Simulation summary

DFT-HSE06 gives LiGa(PO4)F in P-1 a computed band gap of 6.67 eV.

DFT-HSE06 predicts that PtSnSe4 in P2/m has a computed band gap of 0.88 eV.